Simulation summary

cyclo[CCH(O)CH2CHCHCH]_ad + O_ad → cyclo[CCH(O)CHCHCHCH]_ad + OH_ad on the (10-11) surface of Ru by optB88-vdW//rev-vdW-DF2 (remark: not checked against measurements) -> reaction energy (each species adsorbed separately) 0.15 eV